Within r2SCAN + one-dimensional multiphonon theory with HSE06 coupling, Ca on Ga's site next to interstitial H in beta-Ga2O3 in C2/m (on the Ga site with 6 O neighbours at a mean 2.00 Å, net spin 1 μB at charge +1 and 0 μB at charge 0) (remark: one charge would lose its carrier to a band; the host also self-traps holes; from an extrapolated curve; such values missed their lab check badly, and real capture can be far faster) is found to have a direct multiphonon hole capture cross-section at room temperature, charge state 0 of 2.1e-17 cm². The (7 -1 1) surface of Co in Fm-3m (unreconstructed, vicinal to (100)) was studied in PBEsol (remark: not checked against measurements), where its specific surface energy equals 3.0 J/m^2. Within ωB97X-D3(BJ), gaseous IrH(Me-amd)I(CO) (Me-amd: N,N'-dimethylacetamidinate) is found to have a μ_tot of 7.06 D. A C atom (bonded to 3 H and C; one of 2 alike) of intact adsorbed iPrOH on adsorbate-free cubic-phase TaN(100) with structural distortion (surface coverage 0.65 nm⁻²) was studied in r2SCAN ΔSCF on r2SCAN+rVV10 geometries (remark: not checked against measurements; the thin slab distorts; the surface is metastable, as it has a lower form; the slab is probably too thin, so it may be 0.4 eV off), where its initial-state part of the C 1s shift (relative to C bonded to 3 H and C in gaseous iPrOH, a mean over 2 such atoms, after adding the adsorbate-free surface's work function) equals 0.86 eV. One Ne atom in amorphous ZnSnO3 (at one cell's bottleneck, in a ring of 4 Sn, 1 Zn and 5 O atoms, centred 1.63 Å from the nearest atom of the undisturbed glass, closest contact Ne to O 2.20 Å) was studied in rev-vdW-DF2 on r2SCAN+rVV10 geometries (remark: not checked against measurements; a learned potential made the glass; the energy may include a settling of the glass), where its E_TS − E_gas for permeation (TS: highest point of the easiest path through the glass, gas: free-gas reference state) equals 2.20 eV. Within rev-vdW-DF2, SiH2I adsorbed on Si-terminated tetragonal WSi2(112) precovered with 14.5 F per nm² (1.24 nm² cell) (remark: the surface itself rearranges; the layer rearranges into a lower form than its reference; the layer has a lower arrangement that the search missed; may include a further rebuilding of the surface) is found to have a total net Bader charge summed over the adsorbate atoms of 0.24 e, a work function shift upon adsorption of -0.41 eV and a highest harmonic vibrational frequency of the adsorbate of 2204 cm⁻¹. Y_Zr–H_i in ordered Hf0.5Zr0.5O2 in Pc (polar orthorhombic phase, Hf and Zr in alternate (001) planes, charge -1, spin 1/2, about C1 symmetry, nucleus: Y with 7 O at 2.15 to 2.36 Å and 1 H at 2.69 Å, part of the defect, 5.09 Å from the atom with the most spin) was studied in r2SCAN on HSE06 geometries (remark: hardly checked against measurements for such a metal; this charge is never the stable one; the isotropic part lacks core polarization), where its ⁸⁹Y isotropic hyperfine coupling constant equals 0.95 MHz and its anisotropic ⁸⁹Y hyperfine parameter b (A∥ = a + 2b) equals -0.10 MHz. interstitial O at the Σ9 (221)[1-10] symmetric tilt grain boundary in fluorite CoSi2 (one impurity atom per 1.27 nm²) was studied in r2SCAN (remark: not checked against measurements), where its free-surface minus interface segregation energy per solute atom (Rice-Wang, negative = embrittling), with the most stable site on either fracture surface equals -1.66 eV, its ΔW_sep per unit area with the solute on its preferred fracture surface, at the most stable site equals -0.21 J/m^2 and its E(solute at its most stable site on either fracture surface) − E(solute on an interstitial site in bulk CoSi2) equals -2.83 eV. the dissociation of SiH3CH3* into CH3* and SiH3* on the Si-terminated TaSi2(10-12) slab precovered by N(CH3)2 at 3.9 per nm² (slab area 1.53 × 10⁻¹⁴ cm² per cell) was studied in optB88-vdW//rev-vdW-DF2 (remark: the same calculation in rev-vdW-DF2 missed its lab check on clean surfaces' barriers; an adsorbed state may be short-lived; the layer rearranges into a higher form than its reference, and a lower one may exist; only an estimate, as no saddle converged), where its E_TS − E_IS, with the adsorbed reactant as initial state equals 2.63 eV. Within RPBE//r2SCAN+rVV10, the reaction O-H* + InMe3 → O-InMe2* + CH4 (first ligand exchange) on OH-covered a-Al2O3 with 7.2 OH nm⁻² (slab model with a 1.11 nm² lateral cell) (remark: not checked against measurements; one patch of a glass that a learned potential made) is found to have an adsorption energy of the reactant before it reacts (negative values mean binding) of -0.15 eV, a ΔE_rxn from the separated reactants to the separated products of -1.25 eV, an E(adsorbed products) − E(separated reactants), before desorption of -1.17 eV and an energy cost of desorbing the gaseous product from the surface of -0.08 eV. A Zn atom (bonded to 4 O at 1.92 to 2.19 Å; 3.3 Å from the defect's centre; 6.2 Å into the amorphous InGaZnO4 from the interface) at an O vacancy with added 2 H (charge +4; 6.0 Å into the amorphous InGaZnO4 from the interface) in a stack of a-SiO2-coated a-InGaZnO4 was studied in HSE06 ΔSCF (remark: atoms' shifts narrowly missed their lab check; one small model of the interface; includes a wider rearrangement of the stack; an unsure alignment; the passivant doesn't stay bonded at the defect), where its Zn 2p core-level shift with respect to the mean binding energy in the interior of a-InGaZnO4 without the defect equals 0.67 eV. Within HISS, a near-interface V_Ge for HfO2/SiO2 on Si0.75Ge0.25(001) with the in-plane lattice constant of Si (IF 4, lower (001) Si0.75Ge0.25 face against SiO2, depth 3.1 Å in Si0.75Ge0.25, NN: 2 Ge, 2 Si) (remark: one site in one model; not converged with the cell's size; the same calculation in HSE06 missed its lab check) is found to have a defect transition level (+1/0) above E_V of Si0.75Ge0.25 of 0.33 eV, a defect transition level (0/-1) above E_V of Si0.75Ge0.25 of 0.51 eV and a defect transition level (-1/-2) above E_V of Si0.75Ge0.25 of 1.02 eV. Zr-O bond cleavage in Zr(OH)3-OZr(OH)3 by (COOH)2(aq), with Zr(OH)3-OZr(OH)3 as a model cluster for ZrO2 (extra explicit waters: 3, etchant: 1 M, path: new group binds to the metal first) was studied in ωB97M-V/C-PCM//B3LYP-D4 (remark: this method missed its lab check; the change with temperature is unreliable; the metal has fewer neighbors than in many solids, so may react far more easily than its film; the metal may hold too few waters; ωB97M-V's barriers on metals are below measured ones; forms with a further bridge, which can be much lower, were left out), where its log10 k (Eyring, per bond, k in s⁻¹, 80 °C, 1 M etchant) equals 3.8. An O atom (bonded to C and Si, and to Si of the surface; O-C 1.45 Å, O-Si 1.99 Å, O-surface Si 1.65 Å) of intact adsorbed Si(OEt)4 on bare β-Si3N4 (0001) surface (surface coverage 0.67 nm⁻²) was studied in HSE06 ΔSCF on r2SCAN+rVV10 geometries (remark: its lab check passed, but had no case like this; the surface is metastable, as it has a lower form; partly dissociated, with a bond stretched by over 18%), where its O 1s binding energy (referenced to the vacuum level of the adsorbate-free surface, calibrated to one measured line) equals 538.52 eV. Within rev-vdW-DF2, the elementary step cyclo[CH(SiH3)CHCHCHCH]* → cyclo[CH(SiH2)CHCHCHCH]* + H* on Si-terminated HfSi (210), axes b < c < a (remark: this method missed its lab check; the saddle has no imaginary mode on a rigid slab) is found to have an E_TS − E_IS, with the adsorbed reactant as initial state of 0.20 eV and a TS energy vs. gas-phase reactant of -1.74 eV. Within rev-vdW-DF2, the reaction 2 Ni(CH2CHCH2)Cp(g) + 7 [Al(CH3)2Cl]2(g) + 17/2 H2(g) → Ni2Al3(s) + 2 Al(CH2CHCH2)(CH3)2(g) + 2 AlCp(g) + 7 Al(CH3)Cl2(g) + 17 CH4(g) (remark: this method missed its lab check, putting depositions too far uphill) is found to have an electronic energy of reaction of -3.86 eV, a Gibbs free energy change at 200 °C for gaseous reactants and products each at 1 bar of -9.67 eV, a Gibbs free energy change at 300 °C for gaseous reactants and products each at 1 bar of -11.05 eV and a Gibbs free energy change at 400 °C for gaseous reactants and products each at 1 bar of -12.36 eV. Within r2SCAN, Re diffusion along the coincidence interface of Rh(111) with Al-terminated α-Al2O3(0001) (matched at 3:1 surface cells, rotated by 30°, Al2O3 strained by -2.2% and -2.2%) (remark: this method missed its lab check; an idealized interface; not relaxed in its magnetic state; the cell's two interfaces act on each other across the thin layer) is found to have a segregation energy, E_seg, with respect to the most stable bulk site in Rh (negative for attraction) of -0.25 eV. one Cs atom on suspended graphene with a V2 defect whose 4 dangling-bond atoms are exchanged alternately for N and O (at the top of the penetration barrier) was studied in r2SCAN+rVV10, where its minimum Cs–O distance equals 2.71 Å and its deformation energy, E_def, of the 2D sheet equals 5.34 eV. Vacancy-mediated Os diffusion in ZrN (zirconium nitride) in Fm-3m (on the Zr sublattice, in a pair with one Zr vacancy) was studied in PBEsol on r2SCAN geometries (remark: not checked against measurements; a structure wasn't relaxed in its final electronic state), where its solute–vacancy binding energy (positive = attractive) equals 0.40 eV. Ti(NMe2)4 adsorbed on Ge(100)-(2×1), with one H on each dimer atom (molecularly adsorbed at 0.78 per nm²) was studied in HSE06-D3//r2SCAN+rVV10 (remark: not checked against measurements), where its adsorption energy, negative when adsorption is favourable equals -0.80 eV. Within TASK, interstitial H near the interfaces of the HfO2/SiO2 stack on Si(001) (in a-SiO2 at a distance of 1.4 Å from interface 1, where the upper Si(001) surface meets SiO2, attached to 2 Si when q = +1 and 1 Si when q = -1) (remark: one site in one model; its rebonding leaves an atom further out short of a bond; its depth differs with its charge; the same calculation in HSE06 missed its lab check) is found to have a trap energy E_T − E_V for the +1/0 transition, referenced to the Si valence band of 0.19 eV. Within r2SCAN with semicore states, an O atom (bonded to 2 In and 2 Ga at 1.89 to 2.31 Å) in amorphous InGaO_x (In/Ga = 1/1) (pristine structure from quench run 8) (remark: such values missed their lab check; a learned potential made the glass; the sign means little, as η is near 1) is found to have a ¹⁷O NMR quadrupolar coupling parameter C_Q of 2.99 MHz. An O atom (bonded to 2 In and 3 Zn at 2.10 to 2.41 Å) in amorphous InZnO_x (In/Zn = 1/5) (pristine structure from quench run 6) was studied in r2SCAN with semicore states (remark: such values missed their lab check; a learned potential made the glass), where its ¹⁷O NMR quadrupolar coupling parameter C_Q equals 1.46 MHz. the W(CO)3* fragmentation step giving W(CO)2* + CO* on an W(110) slab was studied in rev-vdW-DF2 (remark: this method puts whole depositions too far uphill), where its Δ_rE for separately adsorbed species equals -0.06 eV.